{"formula": "6-layer WS2 stacked as AbA BcB CaC AbA CaC BcB (anion sites upper case, cation sites lower case)", "case": "sites lettered from the bottom, anions in capitals", "xc": "DFT (LDA)", "remark": "not checked against measurements; the LDA lacks long-range dispersion", "interlayer binding energy (per interface) [meV/Å²]": 12.10}
{"formula": "MoS2 stacked AbA BcB CbC BcB AbA, 5 layers thick", "case": "sites lettered from the bottom, anions in capitals", "xc": "optB86b-vdW", "remark": "not checked against measurements; this method probably binds layers somewhat too strongly", "interlayer binding energy (per interface) [meV/Å²]": 25.29}
{"formula": "single-layer HfS2 stacked on polar single-layer CuBiP2S6", "case": "√3×√3 on 1×1 cells, rotated by 30°, the polar layer strained to fit, the polar layer's dipole towards HfS2, which lies on its side with the Cu", "xc": "r²SCAN+rVV10", "remark": "not checked against measurements", "interlayer binding energy [meV/Å²]": 17.34, "interlayer spacing between the facing atomic planes [Å]": 3.080, "electrostatic potential step (vacuum above minus below) [V]": 0.311, "electron transfer from the polar layer to HfS2 [×10¹² cm⁻²]": 0.34}
{"formula": "bilayer of GaSe-type GaInS2 (S-Ga-In-S from the bottom) on SnSe2 sliding from AbC AccA to AbC BaaB stacking", "case": "sites lettered from the bottom, anions in capitals, strained to a common lattice", "xc": "r²SCAN+rVV10", "remark": "not checked against measurements", "interlayer binding energy (in AbC AccA stacking) [meV/Å²]": 15.19, "sliding barrier (out of AbC AccA stacking) [meV per unit cell]": 15.62, "sliding barrier per area (out of AbC AccA stacking) [meV/Å²]": 1.277, "sliding barrier (out of AbC BaaB stacking) [meV per unit cell]": 13.26}